Simulation summary

With HSE06-D3(BJ)//r2SCAN+rVV10, we obtain for the reaction O-H* + Mo(C6H6)2 → O-Mo(C6H6)(C6H6·H)* on amorphous SiO₂ surface with an OH density of 4.1 nm⁻² (in-plane cell area 1.45 nm²) (remark: r2SCAN+rVV10 missed its lab check on barriers; a lower path may exist; a structure isn't fully relaxed; one patch of a glass that a learned potential made; the slab has a lower form) a transition-state energy (relative to the separated reactants) of 0.15 eV.
Calculations on t-HfO₂:Y (P42/nmc) with 6.25% Y on the cation sublattice and 1.56% charge-compensating V_O on the O sublattice (coherent with the (111) plane of the polar phase at -1% biaxial strain, in its own most stable orientation, one SQS supercell (Hf₃₀Y₂O₆₃)) with r2SCAN+rVV10 (remark: not checked against measurements; the tetragonal cell is distorted, and is tetragonal only on average) yield a computed band gap (counting any defect levels) of 5.0 eV.
With scalar-relativistic r2SCAN, we obtain for an isolated pair of neutral Lu and Tl atoms (lowest electronic state found, positive if the Tl end is positive) a dipole moment (0.45 Å apart) of -2.65 D, a dipole moment (0.5 Å apart) of -3.11 D, a dipole moment (0.6 Å apart) of -3.98 D, a dipole moment (0.7 Å apart) of -7.67 D, a dipole moment (0.8 Å apart) of -5.25 D and a dipole moment (0.9 Å apart) of -5.00 D.
With rev-vdW-DF2//r2SCAN+rVV10, we obtain for OH precursor or reactant on a fluorinated monoclinic HfO₂(-111) surface with 18.3 fluorine atoms per nm² (intact molecule, surface coverage 0.76 nm^-2) (remark: not checked against measurements; the surface is metastable, as it has a lower form; a bond of the surface opens) an adsorption energy (negative if bound) of -1.20 eV.
With DFT (PBEsol), we obtain for monoclinic (P21/c) ZrO2 with uncompensated vacancies on 3.12% of the O sites (stress-free, Zr32O62 cell) (remark: not checked against measurements) a shortest edge of the pseudocubic cell of 5.123 Å, a middle edge of the pseudocubic cell of 5.211 Å and a longest edge of the pseudocubic cell of 5.283 Å.
With LAK on r2SCAN geometries, we obtain for an O atom (bonded to 4 In; 2.94 Å from the defect) at an O vacancy (charge 0; the missing O was bonded to 4 In; nearest metals In at 1.9 Å, In at 2.1 Å, In at 2.3 Å, In at 2.3 Å and In at 3.4 Å) in amorphous oxide with a metal composition of In:Ga:Zn = 10:1:1 (remark: such values missed their lab check; a learned potential made the glass) a quadrupole coupling C_Q of ¹⁷O of 2.45 MHz.
With r2SCAN + harmonic transition-state theory, we obtain for a regular Zn-O bond near the interface of amorphous HfO2 on amorphous InGaZn4O7 (0.2 Å into the amorphous HfO2 from interface 1, total charge 0, reaction: Zn-O + H2 → Zn-H + H-O) (remark: one path at one site in one model; an end point may not be fully relaxed; the reactants have a lower arrangement; only H's modes are counted; no tunnelling; not checked against measurements) a kinetic isotope effect on the forward rate, hydrogen over deuterium (at 125 °C) of 2.5 and a kinetic isotope effect on the forward rate, hydrogen over deuterium (at 400 °C) of 2.1.
Calculations on an O atom (bonded to 4 Zn; 3.59 Å from the defect) at an O vacancy holding two H (charge +2; as one H on metal and a hydroxyl; the missing O was bonded to 1 Ga and 3 Zn; nearest metals Ga at 1.9 Å, Zn at 1.9 Å, Zn at 2.1 Å, Zn at 2.8 Å and Zn at 3.3 Å) in amorphous Ga-Zn oxide (Ga:Zn = 1:2) with DFT (r2SCAN) (remark: not checked against measurements; a learned potential made the glass; without the cell's charged background, about 0.2 eV higher per unit of positive charge; with the core hole its sign may differ) yield an initial-state O 1s binding-energy shift (relative to its element's mean in the defect-free film) of 0.49 eV and an initial-state O 1s binding-energy shift (relative to the same atom without the defect) of 0.30 eV.
Calculations on an oxygen self-interstitial in rock-salt MgO (charge +1, spin 1/2, about C2h symmetry, nucleus: Mg with 6 O at 1.97 to 2.12 Å, 2.12 Å from the atom with the most spin, mean of 2 alike) with r2SCAN on HSE06 geometries yield a quadrupole coupling eQVzz/h of ²⁵Mg of 2.19 MHz and a net spin on the atom (in its Voronoi cell) of 0.002 electrons.
With HSE06 ΔSCF on r2SCAN geometries, we obtain for As on Si's site next to interstitial Cl in diamond cubic Si (Fd-3m) (charge 0, atom: Si with 1 Cl at 2.06 Å and 3 Si at 2.32 to 2.33 Å, 2.1 Å from the defect) (remark: such values missed their lab check; one k-point can split like atoms by about 0.3 eV; the frozen core may make Si's shifts 10 to 20% too large) a core-level Si 2p binding-energy shift (relative to the perfect crystal) of 0.41 eV.
Calculations on the reaction SiMe2(NMe2)2 → SiMe2(NMe2)* + NMe2* (SiMe2(NMe2)2 = bis(dimethylamino)dimethylsilane) on amorphous Ta₂O₅ surface with an OH density of 4.7 nm⁻² (in-plane cell area 1.27 nm²) with ωB97M-V//r2SCAN+rVV10 (remark: not checked against measurements; one patch of a glass that a learned potential made; the slab has a lower form) yield a reaction energy (from the separated reactants to the adsorbed products) of -1.59 eV.
Calculations on the gas-phase ion-pair formation e⁻ + AlH(OMe) → AlH⁺ + OCH3⁻ + e⁻ with B2GP-PLYP-D3(BJ)//ωB97X-D3(BJ) (remark: not checked against measurements) yield a thermochemical threshold energy at 0 K of 10.11 eV.